First-principles data

m-HfO2, nitrogen-for-oxygen substitution next to a scandium-for-hafnium substitution, charge +1, spin 1/2, on the O site with 3 Hf at a mean 2.08 Å, about C1 symmetry, nucleus: Hf with 7 O at 2.03 to 2.25 Å, 3.09 Å from the atom with the most spin | hybrid DFT (HSE06) (remark: the isotropic part lacks core polarization) | A_iso(¹⁷⁷Hf) 25.8 MHz | ¹⁷⁷Hf anisotropic hyperfine parameter b (A∥ = a + 2b) 2.48 MHz